DFT-LDA predicts that WPd₂Au [R3̄m] has a density of states within about 0.2 eV of the Fermi level of 0.809 states/eV per atom and a mean Fermi velocity of 4.656 10⁵ m/s.
DFT (PBEsol) predicts that V₃FeN [Cmcm] has a density of states within about 0.2 eV of the Fermi level of 1.000 states/eV per atom.